[r2SCAN + SOC] Ru3Zr2Sb2 [R3m, #160], conduction-band electrons (remark: The undoped crystal's own electrons and holes change the coefficient by 10 μV/K or more up to 10¹⁹ per cm³ at 600 K and up to 10²⁰ at 900 K, and the second set's often at heavier doping and lower temperature too. Those values, of which some even have their sign reversed, hang on the gap, and on giving electrons and holes the same relaxation time. HSE06 gives these bands a gap of 1.15 eV): Seebeck coefficient at 600 K (doping 1e+18 per cm³) = -199 μV/K, Seebeck coefficient at 600 K (doping 1e+19 per cm³) = -652 μV/K, Seebeck coefficient at 600 K (doping 1e+20 per cm³) = -467 μV/K, Seebeck coefficient at 600 K (doping 1e+21 per cm³) = -270 μV/K
[r2SCAN + SOC] Dy2O2Te (dysprosium oxytelluride) [I4/mmm, #139], holes in the valence band: Seebeck coefficient at 600 K (doping 1e+18 per cm³) = 697 μV/K, Seebeck coefficient at 600 K (doping 1e+19 per cm³) = 499 μV/K, Seebeck coefficient at 600 K (doping 1e+20 per cm³) = 301 μV/K, Seebeck coefficient at 600 K (doping 1e+21 per cm³) = 118 μV/K